{"compound": "inverse Heusler Fe2CoGe", "system": "cadmium atom occupying a germanium lattice site, on 1 of 8 sublattice sites", "method": "DFT-PBEsol", "lattice parameter a [Å]": 5.657, "mean distance between the dopant and its 8 nearest neighbours [Å]": 2.542, "change in cell volume per atom [%]": 1.554}
{"compound": "Zn3Ga2Ge3N8", "space_group": "No. 35", "system": "cadmium atom occupying a gallium lattice site (site 1 of 2), on 1 of 4 sublattice sites", "method": "DFT-r2SCAN", "lattice parameter a [Å]": 6.370, "lattice parameter b [Å]": 6.338, "lattice constant c [Å]": 9.331, "mean distance between the dopant and its 4 nearest neighbours [Å]": 2.198, "change in cell volume per atom [%]": 1.841}
{"compound": "hexagonal Mn3Ge", "method": "DFT-r2SCAN", "lattice parameter a [Å]": 5.442, "lattice constant c [Å]": 4.382, "experiment": "a = 5.347 Å (D0_19, composition Mn3.4Ge)"}
{"compound": "zircon gadolinium vanadate", "system": "titanium atom occupying a gadolinium lattice site, on 1 of 6 sublattice sites", "method": "DFT-PBEsol", "lattice parameter a [Å]": 7.120, "lattice constant c [Å]": 6.211, "mean distance between the dopant and its 8 nearest neighbours [Å]": 2.222, "change in cell volume per atom [%]": -3.122}
{"compound": "scandium silver titanium sulfide ScAgTiS4", "space_group": "No. 74", "method": "DFT-r2SCAN", "lattice parameter a [Å]": 7.277, "lattice parameter b [Å]": 7.550, "lattice constant c [Å]": 10.52, "ρ [g/cm^3]": 3.780, "mean nearest-neighbour distance [Å]": 2.466, "S–neighbour distance averaged over the 4 closest atoms [Å]": 2.506}
{"compound": "rubidium magnesium phosphide RbMgP", "space_group": "No. 129", "method": "DFT-HSE06", "lattice parameter a [Å]": 4.489, "lattice constant c [Å]": 7.982, "ρ [g/cm^3]": 2.906, "mean nearest-neighbour distance [Å]": 2.922, "Rb–neighbour distance averaged over the 18 closest atoms [Å]": 3.893}
{"compound": "Co2PtTe4", "space_group": "I41/amd", "system": "P substituting for Te, 1 in 16", "method": "DFT-r2SCAN", "lattice parameter a [Å]": 7.543, "lattice constant c [Å]": 10.68, "mean distance between the dopant and its 4 nearest neighbours [Å]": 2.310, "change in cell volume per atom [%]": -2.077}
{"compound": "lead titanium oxide Pb3TiO5", "space_group": "No. 4", "method": "DFT-r2SCAN", "lattice parameter a [Å]": 5.460, "lattice parameter b [Å]": 10.56, "lattice constant c [Å]": 5.650}